thermal ALD of Ir on Ir(111) from Ir(CH2CHCHCH2)Cp, then chd (doses: 10 Pa for 2 s then 100 Pa for 10 s, with 5 s purges, chd: 1,3-cyclohexadiene) was studied in a mean-field microkinetic model on optB88-vdW//rev-vdW-DF2 (worse than guessing on published processes) (remark: this model missed its lab check; the model has no sink for the precursor's carbon, so any that stays limits growth; no growth of Ir, with solid C favoured; that may be false, as this functional puts deposition too far uphill), where its net growth per cycle (GPC) of Ir at 100 °C equals 0.00 atoms/nm², its net growth per cycle (GPC) of Ir at 200 °C equals 0.00 atoms/nm², its net growth per cycle (GPC) of Ir at 300 °C equals 0.15 atoms/nm² and its net growth per cycle (GPC) of Ir at 400 °C equals 0.00 atoms/nm².
thermal ALD of IrSi on Si-terminated IrSi(011) (axes b < a < c) from IrCp(CO)2, then SiH4, then H2 (doses: 10 Pa for 2 s then 100 Pa for 10 s then 100 Pa for 10 s, with 5 s purges) was studied in a mean-field microkinetic model on rev-vdW-DF2 (worse than guessing on published processes) (remark: this model missed its lab check; growth from the precursor alone may be false; the precursor already loosens a ligand as it lands; the model has no sink for the precursor's carbon, so any that stays limits growth; no growth of IrSi, with solid SiC favoured; that may be false, as this functional puts deposition too far uphill), where its net growth per cycle (GPC) of Ir at 100 °C equals 0.00 atoms/nm² and its net growth per cycle (GPC) of Si at 100 °C equals 0.00 atoms/nm².